Calculated properties

Calculations on an O atom (bonded to 2 Ga and 1 Zn; to 3 Ga and 1 Zn without the defect; 2.74 Å from the defect) at interstitial H (charge +1; as a hydroxyl; nearest metals Ga at 2.3 Å, Zn at 2.4 Å, Zn at 2.4 Å, Ga at 2.7 Å and Ga at 3.0 Å) in amorphous In-Ga-Zn oxide (In:Ga:Zn = 1:4:1) with r²SCAN (remark: such values missed their lab check; a learned potential made the glass) yield a ¹⁷O quadrupole coupling constant (C_Q) of -4.22 MHz and a quadrupole asymmetry parameter η of 0.56.
Calculations on SiH3CH3 on the Ni/Si-terminated (111) surface of NiSi at an initial Cl coverage of 6.9 atoms nm⁻² (surface cell area 1.16 nm²) with optB88-vdW//rev-vdW-DF2 (remark: the same calculation in rev-vdW-DF2 missed its lab check on clean surfaces) yield an adsorption energy E_ads (negative = bound) of -0.44 eV.
Calculations on a single Bi adatom on Si(111), with one F on each top Si atom with GGA-PBEsol (remark: the same calculation in r2SCAN+rVV10 missed its lab check on barriers; the adatom is metastable, as it's lower once it enters or rearranges the surface; an idealized termination) yield a surface migration energy by the hopping mechanism, easiest direction of 0.004 eV.
Calculations on a struck Ga lattice atom in hexagonal GaN [P63mc, no. 186] (wurtzite, coordinated by 4 N, 192-atom supercell at 0 K, recoil direction about 3° from [11-20] and 33° from the direction to a bonded neighbor, impact parameter 0.2 Å with the Ga atom 3.2 Å ahead, single trajectory at a recoil energy of 74 eV) with r²SCAN (remark: not checked against measurements) yield a stored energy of the relaxed damage of 8.15 eV.